Computed values

VPd in Pmma, orthorhombic (-0.75% uniaxial strain along [100]) was studied in MEAM (force field), where its strain energy equals 0.566 meV per atom and its axial stress under uniaxial loading (tensile positive) equals -1.691 GPa.

Within r²SCAN+D3(BJ), 3R-WS2 in R3m (+0.5% uniaxial strain along [11-20]) is found to have a strain energy of 0.312 meV per atom and an axial stress under uniaxial loading (tensile positive) of 1.187 GPa.

B8 BaO (+1.2% uniaxial strain along [1-100]) was studied in SCAN, where its strain energy equals 0.649 meV per atom and its axial stress under uniaxial loading (tensile positive) equals 0.926 GPa.

Within DFT-LDA, CaWO4 in I4_1/a, tetragonal (-0.75% biaxial strain in the (001) plane) is found to have a strain energy of 1.122 meV per atom and an average in-plane stress (tensile positive) of -1.681 GPa.